Ti<sub>6</sub>IrGa<sub>3</sub> [P2<sub>1</sub>/m, #11] by r2SCAN → shortest Ti–Ir bond length 2.62 angstrom, shortest Ti–Ga bond length 2.66 angstrom, Ti–Ti nearest-neighbor distance 2.71 angstrom
Pd4CuAg3 [I4/mmm] by r2SCAN → shortest Pd–Ag bond length 2.74 angstrom, shortest Pd–Cu bond length 2.74 angstrom, Ag–Ag nearest-neighbor distance 2.79 angstrom
TiV<sub>14</sub>W [Cmmm, #65] by r2SCAN → V–V nearest-neighbor distance 2.51 angstrom, shortest Ti–V bond length 2.62 angstrom, shortest V–W bond length 2.62 angstrom
CoZn<sub>3</sub> [I4/mmm, #139] by r2SCAN → shortest Co–Zn bond length 2.53 angstrom, Zn–Zn nearest-neighbor distance 2.53 angstrom
trigonal Li₃YbSb₂ [P3̄m1] by r2SCAN → shortest Li–Sb bond length 2.73 angstrom, Li–Li nearest-neighbor distance 2.86 angstrom, shortest Yb–Sb bond length 3.17 angstrom
Ba<sub>6</sub>IrPt<sub>2</sub>Au [R3, #146] by r2SCAN → shortest Ba–Ir bond length 3.06 angstrom, shortest Ba–Pt bond length 3.16 angstrom, shortest Ba–Au bond length 3.33 angstrom
RbCuC2 [P42/mmc] by r2SCAN → C–C nearest-neighbor distance 1.25 angstrom, shortest Cu–C bond length 1.82 angstrom, shortest Rb–C bond length 3.27 angstrom
KCaNiCl<sub>6</sub> [C2, #5] by r²SCAN+U+rVV10 → shortest Ni–Cl bond length 2.25 angstrom, shortest Ca–Cl bond length 2.65 angstrom, shortest K–Cl bond length 3.07 angstrom